Simulation summary

The V_Ge–Ga_Ge pair in germanium-I (at the measured lattice, charge -1) was studied in r²SCAN (remark: such values missed their lab check; the ground state's spin is unsure; one k-point can split like atoms by about 0.3 eV), where its initial-state ΔBE(Ge 2p) vs. defect-free crystal (single atom at r = 2.7 Å from defect center) equals -0.77 eV, its initial-state chemical shift of the Ge 2p binding energy with respect to the defect-free host, averaged over 2 atoms located 2.8 Å from the center of the defect equals -0.07 eV, its initial-state chemical shift of the Ge 2p binding energy with respect to the defect-free host, averaged over 3 atoms located 3.0 Å from the center of the defect equals -0.41 eV, its initial-state chemical shift of the Ge 2p binding energy with respect to the defect-free host, averaged over 2 atoms located 4.0 Å from the center of the defect equals -0.10 eV, its initial-state chemical shift of the Ge 2p binding energy with respect to the defect-free host, averaged over 2 atoms located 4.1 Å from the center of the defect equals -0.42 eV and its initial-state ΔBE(Ge 2p) vs. defect-free crystal (single atom at r = 4.2 Å from defect center) equals -0.35 eV.